According to PBEsol, CrRh2Sn (space group I4/mmm) (uniaxial strain ε = +2% along [110]) has a magnetic moment of 0.00 μB per atom.
At the HSE06 level, K2MnCl4Br2 (space group I4/mmm) (-1.2% isotropic strain within the (001) plane) shows a magnetic moment of 0.33 μB per atom.
According to HSE06, EuPo (europium polonide) (space group Fm-3m) has a magnetic moment of 3.50 μB per atom.
According to MS0, NbVFe (space group Imma) (+2.4% isotropic strain within the (010) plane) has a magnetic moment of 0.23 μB per atom.
At the PBEsol level, L12 Fe3Pt (space group Pm-3m) ((111) biaxial strain, ε∥ = +3%, ε⊥ = 0) shows a magnetic moment of 2.14 μB per atom. When unstrained Fe3Pt (Cu3Au (L1_2) type, ordered, Pm-3m) is measured, the saturation moment per atom is 2.2 μB (extrapolated to 0 K, magnetization).
At the PBEsol level, Co2Al2SiGe (space group Imma) shows a magnetic moment of 0.12 μB per atom.
At the r²SCAN level, Fe6SnSi (space group P4/mmm) (remark: doubtful: it relaxed to a cell whose proportions differ from the given one's by over 8%) shows a magnetic moment of 1.86 μB per atom.
At the LAK level, MoCo2Au2 (space group P-3m1) shows a magnetic moment of 0.76 μB per atom.
At the r²SCAN level, Mo3PdSe8 (space group R-3) shows a magnetic moment of 0.34 μB per atom.
At the HSE12s level, Rh2Co3Ni (space group C2/m) (uniaxial strain ε = -1% along [001]) shows a magnetic moment of 1.70 μB per atom.
At the HSE06 level, AgCuAsO4 (space group I-4) (remark: doubtful: it relaxed to a cell whose proportions differ from the given one's by over 8%) shows a magnetic moment of 0.14 μB per atom.
At the r²SCAN level, Cu3Rh2Pt (space group P3m1) (on the lattice of Ru3Rh2Pt) shows a magnetic moment of 0.24 μB per atom.
According to PBEsol, LaNdRh4Pt6 (space group Immm) has a magnetic moment of 0.24 μB per atom.
At the r²SCAN level, NbMnRuIr (space group F-43m) (+1% biaxial strain in the (111) plane, other dimensions held) shows a magnetic moment of 1.23 μB per atom.
According to MS1, BaIrPdO6 (space group P312) (-1.6% biaxial strain in the (0001) plane) has a magnetic moment of 0.33 μB per atom.
According to PBEsol, MnCdTe2 (space group P-4m2) has a magnetic moment of 1.25 μB per atom.
According to HSEsol, MnCr2Te4 (space group P-1) has a magnetic moment of 0.00 μB per atom.
According to PBEsol, HfMnPdRh (space group F-43m) has a magnetic moment of 1.05 μB per atom.
At the PBEsol level, AgPtNiZn (space group I-4m2) (at the lattice parameters of MgPtNiZn) shows a magnetic moment of 0.00 μB per atom.
At the HISS level, chalcopyrite AgFeSe2 (space group I-42d) shows a magnetic moment of 0.00 μB per atom.
At the LDA+SOC level, Zr2MoS6 (space group C2/m) shows a magnetic moment of 0.10 μB per atom.
According to LDA, Mn2FePb (space group P4/mmm) has a magnetic moment of 1.77 μB per atom.
At the PBEsol level, SrCuO6I (space group P312) (uniaxial strain ε = +0.75% along [1-100]) (remark: doubtful: two programs disagree under PBEsol) shows a magnetic moment of 0.22 μB per atom.
At the BEEF-vdW level, Sc3VO4Cl4 (space group Fmm2) shows a magnetic moment of 0.17 μB per atom.
According to WC, EuNiZnAl2 (space group Fmm2) has a magnetic moment of 1.37 μB per atom.
At the LDA level, VS2 (vanadium disulfide) (space group P6_3mc) shows a magnetic moment of 0.00 μB per atom.
At the DD-PBE0 level, Cu2MnZrTe4 (space group Fmm2) shows a magnetic moment of 0.00 μB per atom.
At the OFR2 level, Co6SiGe2 (space group P-62m) shows a magnetic moment of 0.64 μB per atom.
At the mBEEF level, Ag2AuCoO4 (space group Pm) shows a magnetic moment of 0.00 μB per atom.
According to HISS, paramontroseite vanadium dioxide (shear strain of +5.4% between the [001] and [100] directions) has a magnetic moment of 0.33 μB per atom.
According to PBEsol+SOC, CeCo2P2 (space group I4/mmm) has a magnetic moment of 0.24 μB per atom.
According to rVV10, TaCr2S6 (space group C2/m) has a magnetic moment of 0.55 μB per atom.